K2I3BrF2 (space group I4mm) | PBEsol (remark: doubtful) | average high-frequency dielectric constant: 3.783 | mean long-wavelength refractive index: 1.945